Computed values

Formula & Case & Theory & Remark & Result \\
\hline
α-quartz SiO$_2$(0001) surface at a geminal hydroxyl coverage of 9.7 nm⁻² & C atom (in C3H10N, which has no bond to the surface; bonded to 3 H and C) of reacted HNEtMe (turned into C3H10N (with H from the slab, with no bond to the surface)), coverage 0.70 per nm² & r2SCAN+rVV10 & other products may be lower & bond length C-H 1.09 Å; bond length C-C 1.52 Å; height above the adsorbate-free surface's top heavy atom 2.4 Å \\
pristine Mo(110) & C atom (bonded to H, 2 C and Ru; one of 4 alike) of intact adsorbed tricarbonyl(1,3-cyclohexadiene)ruthenium, coverage 0.89 per nm² & r2SCAN+rVV10 & - & bond length C-H 1.09 Å; shortest bond length C-C 1.42 Å; longest bond length C-C 1.51 Å; bond length C-Ru 2.26 Å; height above the adsorbate-free surface's top heavy atom 4.1 Å \\
bare Pnma-NiSi(010) (shortest cell edge along b) & C atom (in C10H10Ru; bonded to H and 2 C, and to Si of the surface) of reacted RuCp2 (rearranged), coverage 0.89 per nm² & r2SCAN+rVV10 & the thin slab distorts; the surface is metastable, as it has a lower form; other products may be lower & bond length C-H 1.11 Å; bond length C-C 1.51 Å; bond length C-Si (to the surface) 1.92 Å; height above the adsorbate-free surface's top heavy atom 1.9 Å \\
Si(100)-(2×1), with one Cl on each dimer atom & C atom (in C4H8O; bonded to 3 H and C) of reacted butanal (inserted into a surface Si-Si bond), coverage 0.85 per nm² & r2SCAN+rVV10 & other products may be lower & bond length C-H 1.09 Å; bond length C-C 1.52 Å; height above the adsorbate-free surface's top heavy atom 3.2 Å \\
hydroxylated monoclinic HfO2(-111), with 2.3 terminal OH and 2.3 bridging OH per nm² & C atom (bonded to H, N and C; one of 2 alike) of intact adsorbed pyridine, coverage 0.76 per nm² & r2SCAN+rVV10 & - & bond length C-H 1.08 Å; bond length C-N 1.35 Å; bond length C-C 1.38 Å; height above the adsorbate-free surface's top heavy atom 1.4 Å \\
bare β-Si$_3$N$_4$ (0001) surface & C atom (bonded to 2 H, C and S) of intact adsorbed EtSH, coverage 0.67 per nm² & r2SCAN+rVV10 & the surface is metastable, as it has a lower form; at best metastable, as a reacted form is lower & bond length C-H 1.09 Å; bond length C-C 1.51 Å; bond length C-S 1.84 Å; height above the adsorbate-free surface's top heavy atom 2.1 Å \\
AlN (10$\bar{1}$0) face with all top aluminum sites singly occupied by NH$_2$ and all top nitrogen sites singly occupied by hydrogen & C atom (in C2H7AlN; bonded to 2 H, C and Al) of the adsorbed product of the step N-AlEt2* + NH3 → N-AlEt(NH2)* + C2H6 (earlier: AlEt3 monomer binds at N-H and loses Et as C2H6), coverage 1.08 per nm² & r2SCAN+rVV10 & the product may have lower forms & bond length C-H 1.10 Å; bond length C-C 1.54 Å; bond length C-Al 2.00 Å; height above the adsorbate-free surface's top heavy atom 1.4 Å \\
gaseous 1-isopropylcyclopentadiene (iPrCpH) & C atom (bonded to 2 H and 2 C), isolated molecule & r2SCAN+rVV10 & - & bond length C-H 1.10 Å; bond length C-C 1.50 Å \\
pristine (0001) facet of α-phase Al$_2$O$_3$ & C atom (bonded to 3 H and Si; one of 3 alike) of intact adsorbed SiMe3Cl, coverage 0.73 per nm² & r2SCAN+rVV10 & at best metastable, as a reacted form is lower & bond length C-H 1.09 Å; bond length C-Si 1.85 Å; height above the adsorbate-free surface's top heavy atom 3.0 Å \\
hydroxylated monoclinic ZrO$_2$ ($\bar{1}$11) facet with 4.5 μ-OH groups per nm² & C atom (in C9H24HfN3; bonded to 3 H and C; one of 3 alike) of the adsorbed product of the step O-H* + Hf(NEtMe)4 → O-Hf(NEtMe)3* + HNEtMe, coverage 0.75 per nm² & r2SCAN+rVV10 & the product may have lower forms & bond length C-H 1.09 Å; bond length C-C 1.53 Å; height above the adsorbate-free surface's top heavy atom 4.4 Å \\
bare CoSi2(111), ending in a Si-Co-Si trilayer & C atom (bonded to 3 H and N; one of 4 alike) of intact adsorbed SiMe2(NMe2)2, coverage 0.91 per nm² & r2SCAN+rVV10 & - & bond length C-H 1.09 Å; bond length C-N 1.49 Å; height above the adsorbate-free surface's top heavy atom 2.6 Å \\
bare Rh(111) & C atom (bonded to H and 2 C, and to Rh of the surface; one of 3 alike) of intact adsorbed pyridine, coverage 1.01 per nm² & r2SCAN+rVV10 & - & bond length C-H 1.09 Å; shortest bond length C-C 1.43 Å; longest bond length C-C 1.46 Å; bond length C-Rh (to the surface) 2.17 Å; height above the adsorbate-free surface's top heavy atom 2.2 Å \\
O-precovered Ru(0001) (0.25 ML, hcp sites, 2×2) & C atom (bonded to 3 H and C; one of 3 alike) of intact adsorbed NEt3, coverage 0.99 per nm² & r2SCAN+rVV10 & - & bond length C-H 1.09 Å; bond length C-C 1.51 Å; height above the adsorbate-free surface's top heavy atom 3.2 Å \\
pristine Ir(111) & C atom (in C6H18HfN3; bonded to 3 H and N; C-N 1.47 Å; one of 5 alike) of the adsorbed product of the step Hf(NMe2)4 → Hf(NMe2)3* + NMe2*, coverage 0.98 per nm² & r2SCAN+rVV10 & the product may have lower forms & bond length C-H 1.10 Å; height above the adsorbate-free surface's top heavy atom 2.9 Å \\
gaseous (1,5-cyclooctadiene)(ethylcyclopentadienyl)iridium (Ir(EtCp)(cod)) & C atom (bonded to 3 H and C), isolated molecule & r2SCAN+rVV10 & - & bond length C-H 1.09 Å; bond length C-C 1.52 Å \\
bare TiN(100) & C atom (in C3H5O2; bonded to 2 H and 2 C) of reacted EtCOOH (split into C3H5O2 (on Ti) and H (on Ti)), coverage 0.86 per nm² & r2SCAN+rVV10 & other products may be lower & bond length C-H 1.09 Å; shortest bond length C-C 1.51 Å; longest bond length C-C 1.52 Å; height above the adsorbate-free surface's top heavy atom 4.1 Å \\
bare C54-phase TiSi$_2$(001) & C atom (bonded to H, C and N, and to Si of the surface) of intact adsorbed pyridine, coverage 0.64 per nm² & r2SCAN+rVV10 & the thin slab distorts; the surface is metastable, as it has a lower form & bond length C-H 1.10 Å; bond length C-C 1.49 Å; bond length C-N 1.49 Å; bond length C-Si (to the surface) 1.97 Å; height above the adsorbate-free surface's top heavy atom 1.8 Å \\
bare a-InGaZnO$_4$ & C atom (bonded to 3 H and In; C-In 2.16 Å) of intact adsorbed (3-dimethylaminopropyl)dimethylindium, coverage 0.86 per nm² & r2SCAN+rVV10 & one small patch, and a learned potential made the glass; partly dissociated, with a bond stretched by over 18%; at best metastable, as a reacted form is lower & bond length C-H 1.09 Å; height above the adsorbate-free surface's top heavy atom 2.5 Å \\
bare NiAl(110) & C atom (in C2H6Ga; bonded to 3 H and Ga; one of 2 alike) of reacted GaMe3 (split into C2H6Ga (on Ni) and CH3 (on Al and Ni)), coverage 1.08 per nm² & r2SCAN+rVV10 & other products may be lower & bond length C-H 1.09 Å; bond length C-Ga 2.00 Å; height above the adsorbate-free surface's top heavy atom 3.1 Å \\
Si$_{0.5}$Ge$_{0.5}$(100)-(2×1) with the dangling bond of every dimer atom saturated by one H & C atom (in C2H5O2; bonded to 3 H and C) of reacted acetic acid (turned into C2H5O2 (with H from the slab, on Si)), coverage 0.82 per nm² & r2SCAN+rVV10 & one random arrangement of the alloy; other products may be lower & bond length C-H 1.09 Å; bond length C-C 1.51 Å; height above the adsorbate-free surface's top heavy atom 3.3 Å \\
gaseous (N,N'-diisopropylacetamidinato)copper dimer ([Cu(iPr-amd)]2) & C atom (bonded to H, N and 2 C; one of 4 alike), isolated molecule & r2SCAN+rVV10 & - & bond length C-H 1.09 Å; bond length C-N 1.46 Å; shortest bond length C-C 1.52 Å; longest bond length C-C 1.53 Å \\
gaseous tris(methylcyclopentadienyl)scandium (Sc(MeCp)3) & C atom (bonded to H, 2 C and Sc; C-C 1.41 to 1.42 Å, C-Sc 2.50 Å; one of 6 alike), isolated molecule & r2SCAN+rVV10 & - & bond length C-H 1.08 Å \\
gaseous butanal & C atom (bonded to 2 H and 2 C; C-C 1.50 to 1.52 Å), isolated molecule & r2SCAN+rVV10 & - & bond length C-H 1.10 Å \\
bare RuAl(110) & C atom (bonded to 3 H and Si; one of 2 alike) of intact adsorbed SiMe2Cl2, coverage 1.00 per nm² & r2SCAN+rVV10 & at best metastable, as a reacted form is lower & bond length C-H 1.09 Å; bond length C-Si 1.84 Å; height above the adsorbate-free surface's top heavy atom 3.7 Å \\
pristine W(110) & C atom (in C6H15O3Si; bonded to 2 H, O and C; C-O 1.44 Å, C-C 1.51 Å; one of 2 alike) of reacted Si(OEt)4 (split into C6H15O3Si (on W) and C2H5O (on W)), coverage 0.88 per nm² & r2SCAN+rVV10 & other products may be lower & bond length C-H 1.10 Å; height above the adsorbate-free surface's top heavy atom 3.1 Å \\
bare Cu(111) & C atom (in C6H15InN; bonded to 3 H and In) of reacted (3-dimethylaminopropyl)dimethylindium (split into C6H15InN (on Cu) and CH3 (on Cu)), coverage 1.14 per nm² & r2SCAN+rVV10 & other products may be lower & bond length C-H 1.09 Å; bond length C-In 2.19 Å; height above the adsorbate-free surface's top heavy atom 3.6 Å \\